Computed values

At the BLYP level, Ba2TiMnO6 (No. 123) (remark: not the ground state) shows a D(E_F) of 0.097 states/eV per atom, a spin polarization around the Fermi energy of 99.98 % and a largest on-site spin moment of 2.587 μ_B.